Calculated properties

(Mg, Mo)-codoped t-HfO2 (P42/nmc) with dopants on 6.25% and 6.25% of cation sites, respectively (0 GPa, Hf28Mg2Mo2O64 quasirandom supercell, single configuration) was studied in r²SCAN+rVV10 (remark: not checked against measurements; the tetragonal cell is distorted, and is tetragonal only on average), where its mean optical permittivity equals 4.84. Si on Ge's site next to Si on Ge's site in diamond-cubic Ge in Fd-3m (at the measured lattice, charge 0) was studied in r2SCAN meta-GGA (remark: such values missed their lab check; one k-point can split like atoms by about 0.3 eV), where its initial-state Ge 2p binding-energy shift from the perfect crystal (mean over 6 atoms 3.0 Å from the defect's centre) equals -0.02 eV, its initial-state Ge 2p binding-energy shift from the perfect crystal (mean over 8 atoms 4.2 Å from the defect's centre) equals 0.00 eV and its initial-state Ge 2p binding-energy shift from the perfect crystal (mean over 2 atoms 5.0 Å from the defect's centre) equals 0.02 eV. An O atom (bonded to 2 Ga and 1 Zn; 3.15 Å from the defect) at an O vacancy (charge 0; the missing O was bonded to 1 Ga and 2 Zn; nearest metals Zn at 1.3 Å, Ga at 1.6 Å, Zn at 1.7 Å, Zn at 3.4 Å and Ga at 3.5 Å) in amorphous Ga-Zn-O with Ga:Zn = 1:2 was studied in LAK on r²SCAN geometries (remark: such values missed their lab check; a learned potential made the glass), where its quadrupole coupling C_Q of ¹⁷O equals 4.26 MHz. Within r2SCAN meta-GGA, (V_N + H) near the interface of polar-oriented GaN with overlying Si3N4 (distance from interface 2 6.0 Å, within GaN, (000-1) N-face in contact with Si3N4) (remark: one site in one model; not checked against measurements) is found to have a binding energy (positive if bound) relative to a free H atom (charge +1 before and after) of 1.34 eV, a binding energy (positive if bound) relative to a free H atom (charge 0 before and after) of 2.35 eV, a binding energy (positive if bound) relative to a free H atom (charge -1 before and after) of 1.92 eV and a binding energy (positive if bound) relative to a free H atom (Fermi level at the CBM of GaN) of 2.29 eV. Within r²SCAN with HSE06 band edges, platinum incorporated on the germanium sublattice (PtGe) in α-quartz GeO2 in P3121 (optimal growth conditions for doping, Pt at 0 eV and Ge at -3.08 eV on a chemical-potential scale where the pure elements are 0) (remark: an unsure finite-size correction; not checked against measurements) is found to have a formation energy with Fermi level at valence band top (charge +3) of -0.07 eV, a formation energy with Fermi level at valence band top (charge -3) of 17.65 eV and a formation energy with Fermi level at valence band top (charge -4) of 23.71 eV. Within r²SCAN-D4//ωB97X-D3(BJ) (ωB97X-V for some structures), the product complex for the gas-phase ligand-exchange reaction WH2(O)Cl2 + AlH3 → WH3(O)Cl + AlH2Cl (multiplicity = 1) (remark: not checked against measurements) is found to have an enthalpy at 298 K relative to the separated reactants of -171.4 kJ/mol. the protonolysis reaction SiCl3OH(g) + H2O(g) → SiCl2(OH)2(g) + HCl(g) was studied in ωB97M-V//ωB97X-D3(BJ), where its Eckart tunneling factor at the highest transition state (100 °C) equals 1, its Eckart tunneling factor at the highest transition state (200 °C) equals 1, its Eckart tunneling factor at the highest transition state (300 °C) equals 1 and its Eckart tunneling factor at the highest transition state (400 °C) equals 1. Within PBE0-D3(BJ)//ωB97X-D3(BJ), the protonolysis reaction TiBr4 + CH3C(O)OH → Ti(CH3C(O)O)Br3 + HBr in the gas phase (remark: the same calculation in ωB97M-V missed its lab check on activation energies; the saddle lies below the separated products) is found to have an activation enthalpy at 298 K (from separated reactants, singlet path) of 8.9 kJ/mol. Sb on Zn's site in MgZn3Se4 in P-43m (an ordered alloy) was studied in G0W0@r²SCAN + r²SCAN relaxation energies (remark: the host's gap may be too narrow; not converged with the cell's size; not checked against measurements), where its transition level above valence band (+2/+1) equals 0.58 eV, its transition level above valence band (+1/0) equals 2.24 eV and its transition level above valence band (0/-1) equals 2.66 eV. Within HSE06 ΔSCF on r²SCAN+rVV10 geometries, an As atom (in AsH2; bonded to 2 H, and to 2 Ga of the surface) of reacted AsH3 (split into AsH2 (on Ga) and H (on O)) on bare β-Ga2O3(010) (coverage 0.73 per nm²) (remark: not checked against measurements; the surface is metastable, as it has a lower form; other products may be lower) is found to have a core-level As 3d5/2 binding-energy shift (relative to As bonded to 3 H in gaseous AsH3) of -0.57 eV. Cleavage on the (110) plane of BaTiO3 in P4mm (tetragonal perovskite structure, a cut that shares one atomic plane's atoms between the two sides, with O outermost on both sides) was studied in r2SCAN meta-GGA (remark: in r2SCAN the structure is unstable, or nearly so, even before it's strained; this cut was chosen for its relaxed work, and a flat one may break fewer bonds), where its traction (at a rigid opening of 0.15 Å) equals 16.0 GPa, its traction (at a rigid opening of 0.3 Å) equals 24.7 GPa, its traction (at a rigid opening of 0.45 Å) equals 28.4 GPa, its traction (at a rigid opening of 0.55 Å) equals 28.9 GPa, its traction (at a rigid opening of 0.6 Å) equals 28.8 GPa and its traction (at a rigid opening of 0.8 Å) equals 26.9 GPa. SiCl4 adsorbed on Si-terminated MnP-type RhSi(011) (axes b < a < c) precovered with 3.8 CH2CHCH2 per nm² (slab cell with a surface area of 1.58 nm²) was studied in rev-vdW-DF2 (remark: this method missed its lab check on clean surfaces; the layer rearranges into a lower form than its reference), where its adsorption energy (negative if bound) equals -0.35 eV and its change in adsorption energy from the clean surface (positive if weaker) equals 0.08 eV. A surface Co atom (bonded to 7 Si, and to Cl of the adsorbate; 0.4 Å below the adsorbate-free surface's top heavy atom) beside intact adsorbed WOCl4 on bare CoSi2(111), ending in a Si-Co-Si trilayer (coverage 0.91 per nm²) was studied in RPBE ΔSCF on r²SCAN+rVV10 geometries (remark: its lab check passed, but had no case like this; partly dissociated, with a bond stretched by over 18%; at best metastable, as a reacted form is lower), where its core-level Co 2p3/2 binding-energy shift (relative to the substrate's own line) equals -0.28 eV. An H atom (of a hydroxyl; nearest O at 0.983 and 1.97 Å; its O has In at 2.25 Å (which has 6 O), In at 2.29 Å (6 O), In at 2.30 Å (6 O)) at interstitial H (charge +1; as a hydroxyl; nearest metals Zn at 2.4 Å, In at 2.5 Å, In at 2.6 Å, In at 2.7 Å and Zn at 2.8 Å) in amorphous In-Zn-O with In:Zn = 2:1 was studied in r2SCAN meta-GGA (remark: such values missed their lab check, which had only other elements; a learned potential made the glass), where its quadrupole coupling C_Q of ²H equals 0.242 MHz and its field-gradient asymmetry η equals 0.09. Within HSE06+D3(BJ), interstitial H near the interface of amorphous Al2O3 on monolayer MoS2 (0.4 Å into the monolayer MoS2 from interface 1, bonded to 1 O at charge +1, bonded to 1 S at charge -1) (remark: one site in one model) is found to have a net spin moment (charge state -1) of 0.00 μB, a length of the H atom's shortest bond, to S (charge state -1) of 1.383 Å and an intrinsic atomic orbital (IAO) charge of the H atom (charge state -1) of 0.05 e. wurtzite Al0.67Sc0.33N with Hf on 4.17% of the cation sites and C on 4.17% of the anion sites (stress-free, one quasi-random Al30Sc16Hf2C2N46 cell, uniform polarization reversal through the layered hexagonal structure) was studied in HSE06 on r²SCAN+rVV10 geometries, where its calculated band gap (at the transition state) equals 1.99 eV.